DFT results

We ran HSE06 on r2SCAN geometries on an O atom (bonded to 1 Ga and 2 Zn at 1.83 to 1.98 Å) in InGaZnO4 (amorphous, low density, 5.53 g/cm³) (undefected host, quenched structure no. 3) (remark: such values missed their lab check; a learned potential made the glass) and found that its ¹⁷O quadrupole coupling C_Q (eQV_zz/h) is -4.68 MHz.

When an O atom (bonded to 1 In and 2 Ga; 3.41 Å from the defect) at interstitial H (charge -1; as a hydroxyl; nearest metals Ga at 2.6 Å, Ga at 2.6 Å, In at 2.8 Å, Ga at 3.1 Å and Ga at 3.1 Å) in amorphous indium-gallium oxide (1:5 In:Ga) is calculated with r²SCAN (remark: such values missed their lab check; a learned potential made the glass; metals trap two of the electrons, and in HSE06 such forms are almost never as stable as charge +1), the ¹⁷O quadrupole coupling C_Q (eQV_zz/h) is 4.92 MHz and the quadrupolar asymmetry parameter ηQ is 0.77.

We ran r²SCAN on an O atom (bonded to 1 In and 2 Ga; 3.85 Å from the defect) at interstitial H (charge -1; as H on metal; nearest metals Ga at 1.6 Å, Zn at 2.5 Å, Ga at 2.7 Å, In at 2.9 Å and In at 3.3 Å) in amorphous mixed oxide of indium, gallium and zinc in the atomic proportions 1:4:1 (remark: such values missed their lab check; a learned potential made the glass; usually not the lowest form at this charge) and found that its ¹⁷O quadrupole coupling C_Q (eQV_zz/h) is 5.52 MHz and its quadrupolar asymmetry parameter ηQ is 0.11.

When an O atom (bonded to 3 In and 1 Ga; to 2 In and 1 Ga without the defect; 2.51 Å from the defect) at an O vacancy holding two H (charge 0; as two H on metals; the missing O was bonded to 1 In and 2 Ga; nearest metals Ga at 1.9 Å, Ga at 2.0 Å, In at 2.2 Å, In at 3.2 Å and Ga at 3.2 Å) in amorphous indium-gallium oxide (1:1 In:Ga) is calculated with r²SCAN (remark: such values missed their lab check; a learned potential made the glass), the ¹⁷O quadrupole coupling C_Q (eQV_zz/h) is 1.93 MHz and the quadrupolar asymmetry parameter ηQ is 0.89.

We ran HSE06 on r2SCAN geometries on an O atom (bonded to 1 In and 2 Ga; 3.34 Å from the defect) at interstitial H (charge -1; as H on metal; nearest metals In at 1.7 Å, Ga at 2.3 Å, In at 3.0 Å, Ga at 3.2 Å and Ga at 3.2 Å) in amorphous indium-gallium oxide (3:1 In:Ga) (remark: such values missed their lab check; a learned potential made the glass; the structure isn't a minimum in HSE06; usually not the lowest form at this charge; includes a lasting rearrangement of the glass) and found that its ¹⁷O quadrupole coupling C_Q (eQV_zz/h) is 4.90 MHz.

We ran LAK on r2SCAN geometries on an O atom (bonded to 4 In; 3.06 Å from the defect) at an O vacancy holding two H (charge 0; as two H on metals; the missing O was bonded to 3 In and 1 Ga; nearest metals Ga at 1.9 Å, In at 2.3 Å, In at 2.3 Å, In at 2.4 Å and In at 3.5 Å) in amorphous mixed oxide of indium, gallium and zinc in the atomic proportions 5:1:3 (remark: such values missed their lab check; a learned potential made the glass) and found that its ¹⁷O quadrupole coupling C_Q (eQV_zz/h) is -2.01 MHz.

We ran LAK on r2SCAN geometries on an O atom (bonded to 3 In; 3.66 Å from the defect) at interstitial H (charge -1; as a hydroxyl; nearest metals Ga at 2.3 Å, In at 2.4 Å, In at 2.6 Å, Zn at 2.7 Å and In at 2.7 Å) in amorphous mixed oxide of indium, gallium and zinc in the atomic proportions 4:1:1 (remark: such values missed their lab check; a learned potential made the glass; metals trap two of the electrons, and in HSE06 such forms are almost never as stable as charge +1) and found that its ¹⁷O quadrupole coupling C_Q (eQV_zz/h) is 4.78 MHz.

We ran r²SCAN on an O atom (bonded to 2 In, 1 Ga and 1 Zn; 3.39 Å from the defect) at interstitial H (charge -1; as H on metal; nearest metals Zn at 1.6 Å, In at 1.8 Å, In at 3.2 Å, In at 3.4 Å and Ga at 3.5 Å) in amorphous mixed oxide of indium, gallium and zinc in the atomic proportions 2:1:1 (remark: such values missed their lab check; a learned potential made the glass; usually not the lowest form at this charge; includes a lasting rearrangement of the glass) and found that its ¹⁷O quadrupole coupling C_Q (eQV_zz/h) is -2.64 MHz and its quadrupolar asymmetry parameter ηQ is 0.77.

We ran r²SCAN on an O atom (bonded to 2 In and 2 Zn; 3.11 Å from the defect) at interstitial H (charge -1; as a hydroxyl; nearest metals Ga at 2.4 Å, Zn at 2.6 Å, Zn at 2.6 Å, In at 2.8 Å and Ga at 2.9 Å) in amorphous mixed oxide of indium, gallium and zinc in the atomic proportions 2:2:1 (remark: such values missed their lab check; a learned potential made the glass; it may ionize in a larger cell; metals trap two of the electrons, and in HSE06 such forms are almost never as stable as charge +1; the sign means little, as η is near 1) and found that its ¹⁷O quadrupole coupling C_Q (eQV_zz/h) is -1.62 MHz and its quadrupolar asymmetry parameter ηQ is 0.93.

When an O atom (bonded to 1 Ga and 2 Zn; 2.68 Å from the defect) at an O vacancy holding one H (charge -1; as H on metal; the missing O was bonded to 1 In, 1 Ga and 2 Zn; nearest metals Zn at 2.0 Å, Ga at 2.0 Å, In at 2.1 Å, Zn at 2.3 Å and Zn at 3.4 Å) in amorphous mixed oxide of indium, gallium and zinc in the atomic proportions 1:1:2 is calculated with LAK on r2SCAN geometries (remark: such values missed their lab check; a learned potential made the glass; it may ionize in a larger cell; metals trap two of the electrons, and in HSE06 such forms are almost never as stable as charge +1), the ¹⁷O quadrupole coupling C_Q (eQV_zz/h) is 3.59 MHz.